DFT results

When Br2ErSe2Tb (#25) is calculated with r²SCAN+rVV10 (remark: 4f levels left out), the computed band gap is 2.65 eV.

When Au2Ca4Rh (#166) is calculated with r2SCAN, the computed band gap is 0.00 eV.

When BrCaCl3Rb2 (#71) is calculated with HSE06, the computed band gap is 5.98 eV.

When Te5Y2 (#63) is calculated with HSE06, the computed band gap is 0.00 eV.

We ran HSE06 on ordered Mg0.5Cd0.5Cr2O4 (#216) and found that its computed band gap is 4.34 eV.

We ran HSE06 on GeLa2Si2 (#63) and found that its computed band gap is 0.00 eV.

When F8Na2Np (#139) is calculated with HSE06, the computed band gap is 3.22 eV.

When ordered Sr0.75Ca0.25CuO2 (#47) is calculated with HSE06, the computed band gap is 2.18 eV.